Simulation summary

crystal; space group; system; method; mean Cu 2p3/2 core-level shift due to screening [eV]
monoclinic NbNi4IrCuTe2; C2/m, monoclinic; element: Cu; DFT (r2SCAN); 0.36